According to DFT-PBE, Cd8SSeTe6 [Pmm2] has a lattice constant a of 9.143 Å, a lattice constant b of 9.153 Å and a lattice constant c of 6.433 Å.
At the DFT-PBE level, NbTaAsP [Imm2] shows a lattice constant a of 3.374 Å, a lattice constant b of 3.434 Å, a lattice constant c of 11.58 Å, a density of 9.398 g/cm³, a mean distance to the nearest neighbour of 2.562 Å and a shortest distance between two atoms of 2.533 Å.
According to SevenNet-l3i5 (machine-learned potential), HfTaSi [Fmmm] has a volume of 17.4 Å³/atom.
According to PET-OMat-S (machine-learned potential), Ta4N4SeS3 [I4mm] has a volume of 13.2 Å³/atom.
According to DFT-r2SCAN, SnCuAg2(010) [P2_1/m] (film thickness 4.6 Å) has a work function of 4.41 eV.
At the DFT-PBEsol level, CoNiSi4 [Pmmn] shows a density of states within about 0.4 eV of the Fermi level of 0.191 states/eV per atom.
At the HSE06@PBE level, GaBAs2(11-20) [R3m] (film thickness 11.2 Å) shows a computed band gap of 0.95 eV.
At the BLYP level, Al10InMg [C2/m] shows a density of states within about 0.4 eV of the Fermi level of 0.389 states/eV per atom.
According to DFT-PBE, ScY2NaS4(010) [C2/m] (film thickness 7.7 Å) has a work function of 2.83 eV.
According to DFT-PBEsol, a neutral arsenic monovacancy (VAs) (site 2 of 3) in Al3GaPAs3 [R3m] (32-atom supercell) (remark: doubtful) has a net spin moment of the cell of 0.001 μB and a largest spin moment on one atom of 0.000 μB.
According to DFT-PBE, a 2D form of MoWTe2S2 has a work function of 4.84 eV.
According to DFT-PBEsol, GaAl2Li3O6 [C2/m] has a mean electron effective mass of 0.52 m_e.
At the HSE06@PBE level, NbTaAl2O8 [Cm] shows a computed band gap of 4.99 eV.
At the DFT-PBEsol level, a film, in (110) orientation, of nickel monoaluminide (NiAl) (approximately 14 Å thick, with Ti on the outermost Al sites) shows a computed band gap of 0.00 eV.
At the rev-vdW-DF2 level, AlB5N6 [P-62m] shows a formation energy of -1.17 eV/atom.
According to DFT-PBEsol, a neutral aluminum-on-indium antisite (AlIn) in AlInO3 [R32] (40-atom supercell) has a mean outward shift of the defect site's first shell of neighbours of -0.172 Å and a largest shift of a host atom of 0.240 Å.
At the DFT-PBEsol level, a gallium-on-titanium substitution (GaTi) in cubic strontium titanate [Pm-3m] (1 of 8 replaced) (remark: doubtful: it includes the strain energy of another functional's geometry) shows a substitution energy of 5.66 eV.
At the DFT-r2SCAN level, a sheet of WTiTe3Se (remark: doubtful) shows a work function of 5.14 eV.
At the DFT-PBE level, the (11-20) surface of MgCdZnO3 [P3m1] (7.9 Å film) shows an ionization energy of 5.17 eV.
According to optB88-vdW, double perovskite RuLa2LiO6(010) (film thickness 11.6 Å) (remark: not the ground state; doubtful: it includes the strain energy of another functional's geometry) has a surface energy of 1.48 J/m2.
At the r2SCAN+D3(BJ) level, a neutral tin-on-selenium antisite (SnSe) (site 5 of 6) in PtSnHfSe6 [P3m1] (36-atom cell, chemical potentials of the pure elements) shows a formation energy of 1.72 eV.
At the DFT-PBEsol level, a (001) film of CoFe (about 8 Å thick ({110} on the underlying cubic axes), with Mn for the outermost Fe) (remark: doubtful) shows a density of states within about 0.2 eV of the Fermi level of 1.783 states/eV per atom.
At the revPBE level, AlGa3P2As2(010) [Cm] (film thickness 5.9 Å) shows an ionization energy of 5.20 eV.
At the DFT-PBE level, a neutral tellurium-on-selenium antisite (TeSe) in W2SeTe3 [P3m1] (24-atom supercell) shows a computed widest gap near the Fermi level of 0.821 eV and a computed gap between filled and empty levels of 0.821 eV.
According to DFT-r2SCAN, a (001)-oriented surface of ferrite (iron) (film thickness 8.5 Å) has a net magnetic moment of 2.81 μB/atom.
According to DFT-PBE, hexagonal lithium phosphide(11-20) (film thickness 10.6 Å) has a mean distance to the nearest neighbour of 2.436 Å, a distance between the film's outermost nuclei of 8.581 Å and a shortest distance between two atoms of 2.337 Å.
According to DFT-PBE, a neutral palladium-on-gallium antisite (PdGa) (next to 3 Ga and 2 Pd) in Ga6PdLa [P4/mmm] (32-atom cell, chemical potentials of the pure elements) has a formation energy of -0.36 eV.
At the r2SCAN+D4 level, a selenium-on-chlorine substitution (SeCl) in lithium chloride (LiCl) [Immm] ((110)-oriented, in-plane biaxial strain of +1.6%, 1 of 16 sites doped) shows a net spin moment of the cell of 1 μB and a largest spin moment on one atom of 0.488 μB.
At the DFT-r2SCAN level, Pb3S2Te [P-3m1] shows a lattice constant a of 4.356 Å and a lattice constant c of 10.66 Å.
At the DFT (LDA) level, Pt2Fe12SiGe [I4/mmm] shows a density of states within about 0.4 eV of the Fermi level of 1.081 states/eV per atom, a spin polarisation near the Fermi level of -13.86 % and a largest spin moment on one atom of 2.439 μB.
According to DFT-PBEsol, BiSbSTe2(010) [Pm] (film thickness 14.7 Å) has a mean distance to the nearest neighbour of 2.732 Å, a distance between the film's outermost nuclei of 12.97 Å and a shortest distance between two atoms of 2.437 Å.
According to DFT-PBE, BeMgO2(11-20) [P3m1] (film thickness 7.5 Å) has an electron affinity of 1.87 eV.